| crystal | symmetry | functional | electronic DOS in a window of about ±0.4 eV centered on the Fermi energy [states/eV per atom] |
|---|---|---|---|
| CaNiH3 | Pm-3m | PBE | 0.168 |